First-principles data

| compound | space group | functional | electronic permittivity by r2SCAN |
|---|---|---|---|
| K₃TaSeS₃ | R3c, rhombohedral | r²SCAN | 3.67 |
| LaSn₆Ru₃IrTe₆ | R3, rhombohedral | r²SCAN | 29.69 |
| Rb₃K₃BaHfNb₆O₂₁ | R3, rhombohedral | r²SCAN | 4.89 |
| Cs₄SCl₂ | Cmmm, orthorhombic | r²SCAN | 2.67 |
| AlSbSe | Pm, monoclinic | r²SCAN | 6.99 |
| Al5BiSb4 | R3m | r²SCAN | 10.55 |
| Ba₂ZnP₂ | Ibam, orthorhombic | r²SCAN | 8.38 |
| MgAl₂SiP₄ | Cm, monoclinic | r²SCAN | 7.56 |
| Mg3BeS4 | Pmn21 | r²SCAN | 4.04 |
| cesium tellurite | P3̄, trigonal | r²SCAN | 2.80 |
| KSi₃As₃ | Pmn2₁, orthorhombic | r²SCAN | 7.65 |
| indium disilicate | P4₁2₁2, tetragonal | r²SCAN | 3.41 |